Calculated properties

At the GGA-PBEsol level, a (111) film of Rh3Ga (about 13 Å thick, with Al for the outermost Ga) shows a work function of 5.02 eV.
In the lab, ThSi2 (P6/mmm) shows a formation enthalpy of -174.1 kJ/mol (hexagonal, 298 K). At the GGA-PBEsol level, ThSi2 [P6/mmm] shows a ΔH_f of -0.69 eV atom⁻¹.
At the DFT-LDA level, the (100) surface of Bi₂SnBa₂ [P4/mbm, tetragonal] (8.4 Å film) (remark: doubtful: it includes the strain energy of another functional's geometry) shows a surface energy γ of 0.57 J/m².
At the MACE-MPA-0 (machine-learned potential) level, RuSrGe₃ [I4mm, tetragonal] shows a G_H of 30.00 GPa, a VRH Young's modulus of 79.71 GPa, an elastic stiffness coefficient c11 of 105.0 GPa, an elastic stiffness coefficient c12 of 46.41 GPa, an elastic stiffness coefficient c13 of 65.84 GPa and an elastic stiffness coefficient c33 of 155.2 GPa.